Computed values

* initially clean Rh(100) after adsorption of 3.5 N atoms per nm², reaction N(g) → N(surface), surface area of 1.15 nm² per cell: r2SCAN+rVV10 (remark: this method missed its lab check; its electronic state is in doubt) mean energy of reaction for building up this coverage from zero -5.50 eV